First-principles data

formula  space group  method  result
NpCa<sub>2</sub>SrN<sub>4</sub>  Imma  HSE06  calculated energy gap 2.0 eV
C<sub>6</sub>H<sub>18</sub>Cl<sub>4</sub>P<sub>2</sub>Si  P2<sub>1</sub>/c  r²SCAN+rVV10  elastic constant C<sub>44</sub> 7.1 GPa; elastic constant C<sub>55</sub> 7.0 GPa; elastic constant C<sub>66</sub> 7.4 GPa; elastic constant C<sub>15</sub> -0.3 GPa; elastic constant C<sub>25</sub> -1.5 GPa; elastic constant C<sub>35</sub> 0.0 GPa
CuPtYGe<sub>2</sub>  I-4m2  r2SCAN  ΔE<sub>f</sub> -0.7 eV atom⁻¹
Ni<sub>2</sub>SrCs<sub>3</sub>F<sub>9</sub>  P-3m1  HSE06  calculated E<sub>g</sub> (direct) 6.44 eV
MgY<sub>4</sub>Te<sub>5</sub>  I4/m  r²SCAN+rVV10  optical dielectric constant (real part, 633 nm) -0.98; ε<sub>2</sub> at 633 nm 3.2
Fe<sub>3</sub>Mn<sub>2</sub>  C2/c  r2SCAN  site-resolved magnetic moment (Mn) 3.61 Bohr magnetons
GaInPd<sub>2</sub>Mg<sub>2</sub>  Pmc2<sub>1</sub>  r2SCAN  ε<sub>2</sub>^inter(0.5 eV) 109; ε<sub>2</sub>^inter(0.75 eV) 65; ε<sub>2</sub>^inter(1 eV) 32; ε<sub>2</sub>^inter(1.25 eV) 22; ε<sub>2</sub>^inter(1.5 eV) 19; ε<sub>2</sub>^inter(2 eV) 15
Ca3Ga4Ge4  C2/m  r2SCAN  n(Ge 4p) per atom summed over filled states 3.1; occupied Ge 4p band centre relative to E<sub>F</sub> -3.37 eV